Computed values

r²SCAN gives the (011) face of α-PbO2-type ZnF$_{2}$ (terminated by F over Zn, from the bulk band edges) an ionization energy of 8.5 eV.